DFT results

[ωB97M-V//ωB97X-D3(BJ)] reaction of TaF5 with H2O2 to form Ta(OOH)F4 and HF in the gas phase (remark: this method missed its lab check on transition metals' reaction enthalpies): reaction enthalpy ΔH_r (298 K) = 16.0 kJ/mol, reaction Gibbs free energy (T = 100 °C, p = 1 bar) = 21.3 kJ/mol, reaction Gibbs free energy (T = 200 °C, p = 1 bar) = 22.6 kJ/mol, reaction Gibbs free energy (T = 300 °C, p = 1 bar) = 23.7 kJ/mol, reaction Gibbs free energy (T = 400 °C, p = 1 bar) = 24.6 kJ/mol
[LAK] D0c AlPt3, r2SCAN structure (remark: the lattice has imaginary phonons at 295 K in one or more functionals): Sharvin conductance per unit area through the (001) plane = 0.509 ×10¹⁵ S/m², Sharvin conductance per unit area through the (100) plane = 0.594 ×10¹⁵ S/m², Sharvin conductance per unit area through the (110) plane = 0.618 ×10¹⁵ S/m², Sharvin conductance per unit area through the (101) plane = 0.589 ×10¹⁵ S/m², Sharvin conductance per unit area through the (111) plane = 0.603 ×10¹⁵ S/m²
[ωB97M(2)//PBE0-D3(BJ)] the gas-phase reaction Ti(C5Me5)Et3 → Ti(C5Me5)Et2 + Et: DH_298 (bond dissociation enthalpy) = 217.6 kJ/mol
[DFT (r2SCAN)] Si (Fd-3m), in biaxial tension in (100), equal strains in the plane, free along its normal: d(Si–Si) of the most stretched bond at a biaxial strain of 0% = 2.356 Å, d(Si–Si) of the most stretched bond at a biaxial strain of 0.8% = 2.364 Å, d(Si–Si) of the most stretched bond at a biaxial strain of 2% = 2.376 Å, d(Si–Si) of the most stretched bond at a biaxial strain of 4% = 2.396 Å, d(Si–Si) of the most stretched bond at a biaxial strain of 6% = 2.418 Å, d(Si–Si) of the most stretched bond at a biaxial strain of 8% = 2.438 Å
[DFT (r2SCAN)] grain-boundary Ni in fcc Cu, S11 (113)[1-10] symmetric tilt boundary, one solute atom per 0.85 nm² (remark: only its sign was checked against measurements): Δ(2γ_int) per solute atom in the Rice-Wang model, solute at its most stable site on either fracture surface (negative = embrittling) = -0.03 eV, solute-induced change in work of separation, with the solute at its most stable site on either fracture surface = -0.01 J/m^2
[a collision-limit estimate on r²SCAN-D4//PBE0-D3(BJ)] the gas-phase reaction In(NMe2)2(OH) → In(NMe2)(OH) + NMe2 (remark: not checked against measurements): upper-bound log10 k(p→∞) at 200 °C, with k in s⁻¹ = -0.4, upper-bound log10 k(p→∞) at 300 °C, with k in s⁻¹ = 3.1, upper-bound log10 k(p→∞) at 400 °C, with k in s⁻¹ = 5.5
[transition-state theory on rev-vdW-DF2//r²SCAN+rVV10] bare tungsten(110), reaction [C2H3O2]* + Mo(MeCp)(CO)2(NO) → [C2H3O2]Mo(MeCp)(CO)(NO)* + CO (Mo(MeCp)(CO)2(NO) = dicarbonyl(methylcyclopentadienyl)(nitrosyl)molybdenum) at a full inhibitor layer of acetic acid (bound by AcOH → C2H3O2* + ½ H2; 7.4 per nm²), less one molecule per cell,, 1.48 nm² cell, gas at 10 Pa (remark: not checked against measurements; an unconfirmed saddle; with estimated vibrations): log10 of the rate constant from the adsorbed state in s⁻¹ at 250 °C = -12.3
[harmonic transition-state theory on rev-vdW-DF2] the reaction SiH2Cl2* → SiHCl2* + H* on Si-terminated Mo3Si(110) (remark: this method missed its lab check on barriers): log10(k_f/s⁻¹) at 200 °C = 10.9, log10(k_f/s⁻¹) at 300 °C = 11.4, log10(k_f/s⁻¹) at 400 °C = 11.7, log10 of the reaction probability per gas-surface collision at 300 °C = 0.0
[DFT (r2SCAN)] alpha-Al2O3 (R-3c), Hg on Al's site, in its lowest form at each charge (remark: the supercell may bias an open shell's anisotropy; not checked against measurements): lowest eigenvalue of the elastic dipole tensor in charge state +1, with the Fermi level at the VBM (positive for lattice expansion) = 17.9 eV, intermediate principal value of the elastic dipole tensor (positive = expansive) for charge state +1, Fermi level at the VBM = 17.9 eV, highest elastic dipole principal value for the defect with charge +1, Fermi level at the top of the valence band (expansion positive) = 22.9 eV
[DFT (r2SCAN)] amorphous InGaZnO4, Zn atom (bonded to 4 O; 3.44 Å from the defect) at interstitial H (charge -1; as H on metal; nearest metals In at 1.8 Å, In at 1.9 Å, Ga at 3.1 Å, Ga at 3.2 Å and Zn at 3.4 Å) (remark: not checked against measurements; a learned potential made the glass; usually not the lowest form at this charge; includes a lasting rearrangement of the glass; without the cell's charged background, about 0.2 eV higher per unit of positive charge; with the core hole its sign may differ): initial-state Zn 1s core-level shift (CLS) from the mean Zn binding energy in the defect-free film = -0.11 eV, defect-induced initial-state shift in the Zn 1s binding energy of the same atom = -0.07 eV
[rev-vdW-DF2] reaction ring-C6* → chain-C6* on Si-terminated PtSi(011) (axes b < a < c), chain-C6: a chain of bare carbon atoms, ring-C6: a ring of bare carbon atoms (remark: the surface itself rearranges): stretched C–C distance of the dissociating bond in the transition state = 1.90 Å, ν‡ (magnitude of the imaginary frequency, fixed slab) = 439 cm⁻¹, Bader charge on the adsorbate in the transition state (net) = -2.64 e, zero-point energy correction to the forward activation energy = -0.05 eV
[rev-vdW-DF2] Mo(PF3)6 on Si-terminated tetragonal MoSi2(112) with 15.7 preadsorbed Si atoms/nm², 1.65 nm² cell (remark: the surface itself rearranges; the layer rearranges into a lower form than its reference; the search may have missed a lower arrangement of the layer; the layer is metastable): sum of net atomic Bader charges over the adsorbate = -0.13 e, ΔΦ_ads = 0.19 eV, maximum harmonic vibrational wavenumber of the adsorbate = 907 cm⁻¹
[PBEsol on rescaled r²SCAN geometries] molybdenum monophosphide (MoP) (P-6m2, no. 187), free-standing (0001) slab, 1.11 nm thick,, 7 atomic layers, both faces Mo-terminated (remark: not checked against measurements): excess energy with respect to bulk at 0 K with metallic molybdenum as the reference for surplus atoms = 0.562 eV atom⁻¹, surface energy per nominal area at 0 K (excess atoms referenced to Mo metal) = 3.53 J/m^2
[PBEsol on rescaled r²SCAN geometries] nickel disilicide (NiSi2) (Fm-3m, no. 225), free-standing (111) slab, 0.93 nm thick,, 9 atomic layers, both faces Si-terminated and cut 0.78 Å above the next Ni layer: g(E_F), electronic density of states per atom at the Fermi level = 0.356 states/(eV atom)
[CCSD(T)//ωB97X-D3(BJ)] WBr2⁻ + Br dissociation channel of electron attachment to an isolated WBr3 molecule (remark: not checked against measurements; a ground state's spin is unsure): thermochemical threshold at 0 K = 1.64 eV
[BEEF-vdW + harmonic transition-state theory on rescaled rev-vdW-DF2 geometries and vibrations] O ingress at the Si-terminated (111) face of TiSi2 (C54), axes a < b < c, 1.5 O atoms/nm², from its most stable site on the surface to that up to 2.15 Å deep (remark: not checked against measurements; the clean surface is partly reconstructed): decadic logarithm of the 200 °C rate coefficient in s⁻¹ = -9.1, decadic logarithm of the 300 °C rate coefficient in s⁻¹ = -5.3, decadic logarithm of the 400 °C rate coefficient in s⁻¹ = -2.6
[vdW-DF2] atomic S adsorbed on bare TiN(100), coverage 0.86 per nm² (remark: the same calculation in r2SCAN+rVV10 missed its lab check; a bond of the surface opens): adsorption energy, negative when adsorption is favourable = -4.00 eV
[PBEsol ΔSCF on r²SCAN+rVV10 geometries] clean AlN(10-10) surface, surface Al atom (bonded to 3 N, and to C of the adsorbate; level with the adsorbate-free surface's top heavy atom; one of 2 alike) beside intact adsorbed RuCp2, coverage 1.08 per nm² (remark: its lab check passed, but had no case like this; partly dissociated, with a bond stretched by over 18%; its calibration, in a metal, may not carry over): Al 2p3/2 core ionization energy (relative to the vacuum level of the surface with no adsorbate, calibrated using one experimental peak) = 77.87 eV
[LAK ΔSCF on r²SCAN geometries] amorphous In-Ga-Zn oxide (In:Ga:Zn = 1:1:2), In atom (neighbours O at 2.07, 2.09, 2.14, 2.19 and 2.24 Å; nearest metal In at 3.04 Å), defect-free, quenched sample 3 (remark: not checked against measurements; a learned potential made the glass): In 3d binding energy relative to the average for indium in the defect-free film = 0.15 eV
[ωB97X-D3(BJ)] gaseous RuO2(OH)2⁺, doublet, cation of: dihydroxodioxoruthenium: ZPE correction = 0.927 eV, lowest harmonic vibrational wavenumber = 52 cm⁻¹, largest harmonic wavenumber = 3714 cm⁻¹
[hybrid DFT (HSE06)] monoclinic zirconium(IV) oxide, N substitutional on O (NO), charge 0, spin 1/2, on the O site with 3 Zr at a mean 2.09 Å, about C1 symmetry, nucleus: N with 3 Zr at 2.12 to 2.20 Å, part of the defect and with the most spin (remark: this charge is never the stable one): p-projected spin magnetization within the atom's PAW sphere = 0.511 electrons
[ωB97M-V//ωB97X-D3(BJ)] reaction TiFCl2(g) → TiCl2(g) + F(g) (remark: not checked against measurements): BDE at 0 K = 5.98 eV
[harmonic transition-state theory on RPBE//rev-vdW-DF2] reaction Mo(Cp)* → Mo(cyclo[CCHCHCHCH])* + H* on Mo(321): log10(k_f/s⁻¹) at 200 °C = 8.9, log10(k_f/s⁻¹) at 300 °C = 9.7, log10(k_f/s⁻¹) at 400 °C = 10.3, log10 of the reverse rate constant in s⁻¹ at 300 °C, per site at unit coverages = 3.9
[DFT (r2SCAN)] ZrO2:Sc (Pca2₁, 12.5% cation-site substitution, 3.12% of O sites vacant for charge balance), stress-free, one quasi-random Zr28Sc4O62 cell, single domain, axis 1 the long one and 3 along the polarization as counted from fluorite (remark: not checked against measurements; the polar phase is strongly distorted): elastic stiffness C11 = 307 GPa, elastic stiffness C22 = 381 GPa, elastic stiffness C33 = 394 GPa, elastic stiffness C23 = 129 GPa, elastic stiffness C13 = 96 GPa, elastic stiffness C12 = 126 GPa